At the PBEsol level, cubic CsK₂Sb (biaxially strained by -1% in the (001) plane) shows a calculated band gap of 1.10 eV. In experiments on CsK2Sb (cubic, Fm-3m), the band gap is 1.0 eV (p-type photocathode).

According to r2SCAN, Ga2C (P-3m1) has a calculated band gap of 0.00 eV.